DFT results

Q: What does r²SCAN+rVV10 give for the reaction Si-H* + V(NMe2)4 → Si-V(NMe2)3* + HNMe2 (ligand exchange on a hydrogen-ended surface) on H-passivated Si(100)-(2×1), each dimer atom bonded to one H (1.18 nm² surface cell)?
A: The d_V-Si (new bond, final state) is 2.55 angstrom.